{"formula": "amorphous In-Zn oxide (In:Zn = 2:1)", "case": "O vacancy holding one H (charge 0; with one electron trapped on metals)", "xc": "LAK on r2SCAN geometries", "remark": "not checked against measurements; a learned potential made the glass; such forms are almost never the stable ones; most sites may ionize in a larger cell; some sites aren't minima in HSE06", "σ of the entire EPR pattern (In, Ga and H hfs), avg. of 4 sites [mT]": 340.1, "rms width of the whole ESR spectrum from In, Ga and H hyperfine splittings (smallest of 4 sites) [mT]": 249.0, "rms width of the whole ESR spectrum from In, Ga and H hyperfine splittings (largest of 4 sites) [mT]": 474.9, "1σ spread over 4 sites in the rms width of the full EPR spectrum due to In, Ga and H hyperfine splittings [mT]": 104.0}
{"formula": "InGaZnO4 with an amorphous structure", "case": "O vacancy (charge +1; the missing O was bonded to 3 In and 1 Ga; nearest metals In at 2.0 Å, In at 2.1 Å, In at 2.4 Å, Ga at 2.4 Å and Ga at 2.9 Å)", "xc": "LAK on r2SCAN geometries", "remark": "not checked against measurements; a learned potential made the glass; this form is never the stable one in HSE06", "square root of the second central moment of the full EPR spectrum due to In, Ga and H hyperfine interactions [mT]": 470.8, "root-mean-square width of the entire electron spin resonance spectrum arising from indium, gallium and hydrogen hyperfine interactions (neglecting the nucleus that broadens it most) [mT]": 33.1, "fractional spin participation ratio in a supercell of approximately 170 atoms": 0.039}
{"formula": "amorphous oxide of In and Ga in the atomic ratio 1:5", "case": "O vacancy holding one H (charge 0; with one electron trapped on metals)", "xc": "r²SCAN", "remark": "not checked against measurements; a learned potential made the glass; such forms are almost never the stable ones; some sites may ionize in a larger cell; some sites aren't minima in HSE06", "σ of the entire EPR pattern (In, Ga and H hfs), avg. of 13 sites [mT]": 284.0, "rms width of the whole ESR spectrum from In, Ga and H hyperfine splittings (smallest of 13 sites) [mT]": 114.3, "rms width of the whole ESR spectrum from In, Ga and H hyperfine splittings (largest of 13 sites) [mT]": 663.5, "1σ spread over 13 sites in the rms width of the full EPR spectrum due to In, Ga and H hyperfine splittings [mT]": 183.3}
{"formula": "amorphous Ga2O3", "case": "O vacancy (charge +1; the missing O was bonded to 3 Ga; nearest metals Ga at 1.9 Å, Ga at 2.3 Å, Ga at 2.5 Å, Ga at 2.7 Å and Ga at 2.9 Å)", "xc": "LAK on r2SCAN geometries", "remark": "not checked against measurements; a learned potential made the glass; the structure isn't a minimum in HSE06; this form is never the stable one in HSE06", "square root of the second central moment of the full EPR spectrum due to In, Ga and H hyperfine interactions [mT]": 119.8, "root-mean-square width of the entire electron spin resonance spectrum arising from indium, gallium and hydrogen hyperfine interactions (neglecting the nucleus that broadens it most) [mT]": 6.1, "fractional spin participation ratio in a supercell of approximately 180 atoms": 0.027}
{"formula": "amorphous oxide of Ga and Zn in the atomic ratio 1:5", "case": "O vacancy holding one H (charge 0; as H on metal; the missing O was bonded to 4 Zn; nearest metals Zn at 1.7 Å, Zn at 2.1 Å, Zn at 2.2 Å, Zn at 2.7 Å and Ga at 3.2 Å)", "xc": "LAK on r2SCAN geometries", "remark": "not checked against measurements; a learned potential made the glass; it may ionize in a larger cell; this form is never the stable one in HSE06", "square root of the second central moment of the full EPR spectrum due to In, Ga and H hyperfine interactions [mT]": 2.8, "root-mean-square width of the entire electron spin resonance spectrum arising from indium, gallium and hydrogen hyperfine interactions (neglecting the nucleus that broadens it most) [mT]": 1.6, "fractional spin participation ratio in a supercell of approximately 150 atoms": 0.059}
{"formula": "amorphous oxide with a metal composition of In:Ga:Zn = 4:1:1", "case": "interstitial H (charge 0; as H on metal; nearest metals In at 2.2 Å, In at 2.6 Å, Ga at 2.6 Å, In at 2.7 Å and In at 3.0 Å)", "xc": "HSE06 on r2SCAN geometries", "remark": "not checked against measurements; a learned potential made the glass; the structure isn't a minimum in HSE06; this form is never the stable one in HSE06", "square root of the second central moment of the full EPR spectrum due to In, Ga and H hyperfine interactions [mT]": 44.5, "root-mean-square width of the entire electron spin resonance spectrum arising from indium, gallium and hydrogen hyperfine interactions (neglecting the nucleus that broadens it most) [mT]": 23.6, "fractional spin participation ratio in a supercell of approximately 170 atoms": 0.023}
{"formula": "amorphous oxide of In and Ga in the atomic ratio 1:2", "case": "O vacancy (charge +1; the missing O was bonded to 1 In and 2 Ga; nearest metals In at 1.9 Å, Ga at 1.9 Å, Ga at 2.3 Å, Ga at 3.1 Å and Ga at 3.7 Å)", "xc": "r²SCAN", "remark": "not checked against measurements; a learned potential made the glass; this form is never the stable one in HSE06", "square root of the second central moment of the full EPR spectrum due to In, Ga and H hyperfine interactions [mT]": 233.5, "root-mean-square width of the entire electron spin resonance spectrum arising from indium, gallium and hydrogen hyperfine interactions (neglecting the nucleus that broadens it most) [mT]": 39.4, "fractional spin participation ratio in a supercell of approximately 180 atoms": 0.051}
{"formula": "amorphous oxide with a metal composition of In:Ga:Zn = 3:1:1", "case": "O vacancy (charge +1; the missing O was bonded to 2 In and 1 Ga; nearest metals In at 1.7 Å, Ga at 2.0 Å, In at 2.3 Å, In at 3.0 Å and In at 3.4 Å)", "xc": "r²SCAN", "remark": "not checked against measurements; a learned potential made the glass; it may ionize in a larger cell; this form is never the stable one in HSE06", "square root of the second central moment of the full EPR spectrum due to In, Ga and H hyperfine interactions [mT]": 165.8, "root-mean-square width of the entire electron spin resonance spectrum arising from indium, gallium and hydrogen hyperfine interactions (neglecting the nucleus that broadens it most) [mT]": 36.9, "fractional spin participation ratio in a supercell of approximately 170 atoms": 0.074}
{"formula": "amorphous In-Ga-Zn oxide (In:Ga:Zn = 3:1:2)", "case": "O vacancy holding one H (charge 0; with one electron trapped on metals)", "xc": "HSE06 on r2SCAN geometries", "remark": "not checked against measurements; a learned potential made the glass; such forms are almost never the stable ones; most sites may ionize in a larger cell", "σ of the entire EPR pattern (In, Ga and H hfs), avg. of 4 sites [mT]": 465.9, "rms width of the whole ESR spectrum from In, Ga and H hyperfine splittings (smallest of 4 sites) [mT]": 66.9, "rms width of the whole ESR spectrum from In, Ga and H hyperfine splittings (largest of 4 sites) [mT]": 754.4, "1σ spread over 4 sites in the rms width of the full EPR spectrum due to In, Ga and H hyperfine splittings [mT]": 327.6}
{"formula": "amorphous In-Ga-Zn oxide (In:Ga:Zn = 2:1:1)", "case": "O vacancy (charge +1; the missing O was bonded to 2 In and 2 Zn; nearest metals Zn at 2.2 Å, In at 2.2 Å, In at 2.3 Å, Zn at 2.5 Å and Zn at 3.5 Å)", "xc": "LAK on r2SCAN geometries", "remark": "not checked against measurements; a learned potential made the glass; it may ionize in a larger cell; this form is never the stable one in HSE06", "square root of the second central moment of the full EPR spectrum due to In, Ga and H hyperfine interactions [mT]": 152.9, "root-mean-square width of the entire electron spin resonance spectrum arising from indium, gallium and hydrogen hyperfine interactions (neglecting the nucleus that broadens it most) [mT]": 90.1, "fractional spin participation ratio in a supercell of approximately 170 atoms": 0.124}
{"formula": "amorphous oxide with a metal composition of In:Ga:Zn = 2:1:2", "case": "O vacancy (charge +1; the missing O was bonded to 1 In, 1 Ga and 1 Zn; nearest metals Ga at 1.7 Å, Zn at 2.0 Å, In at 2.1 Å, In at 3.3 Å and Zn at 3.4 Å)", "xc": "r²SCAN", "remark": "not checked against measurements; a learned potential made the glass; the structure isn't a minimum in HSE06; this form is never the stable one in HSE06", "square root of the second central moment of the full EPR spectrum due to In, Ga and H hyperfine interactions [mT]": 48.9, "root-mean-square width of the entire electron spin resonance spectrum arising from indium, gallium and hydrogen hyperfine interactions (neglecting the nucleus that broadens it most) [mT]": 18.6, "fractional spin participation ratio in a supercell of approximately 160 atoms": 0.067}
{"formula": "amorphous oxide of Ga and Zn in the atomic ratio 5:1", "case": "O vacancy (charge +1; the missing O was bonded to 2 Ga and 1 Zn; nearest metals Ga at 1.9 Å, Ga at 1.9 Å, Zn at 2.6 Å, Ga at 3.1 Å and Ga at 3.3 Å)", "xc": "r²SCAN", "remark": "not checked against measurements; a learned potential made the glass; this form is never the stable one in HSE06", "square root of the second central moment of the full EPR spectrum due to In, Ga and H hyperfine interactions [mT]": 41.3, "root-mean-square width of the entire electron spin resonance spectrum arising from indium, gallium and hydrogen hyperfine interactions (neglecting the nucleus that broadens it most) [mT]": 27.2, "fractional spin participation ratio in a supercell of approximately 170 atoms": 0.048}